Computed values

formula	symmetry	case	method	result
F6PdRu	P312	-	r²SCAN	calculated VBM–CBM gap 0.00 eV
Cs6NbPo8Ta	P-43m	-	HSE06	threshold energy for strong absorption (10 per micrometer) 2.201 eV; R at 589 nm 23.47 %; refractive index n (λ = 589 nm) 2.848; 589 nm extinction coefficient 0.280; refractive index n (λ = 193 nm) 1.498; 193 nm extinction coefficient 1.728
SrCu2O3	Pmmn	-0.8% biaxial strain in the (010) plane	GGA-PBEsol	cell length a 3.891 angstrom; unit cell dimension b 11.49 angstrom; c-axis length 3.471 angstrom; volumetric mass density 5.621 g/cc; ⟨d_NN⟩ 2.011 angstrom; d_min(O–first shell) 1.891 angstrom
AgBi	Pmma	-	vdW-DF2	near-Fermi-level density of states (DOS, window half-width ≈ 0.2 eV) 0.406 states/eV per atom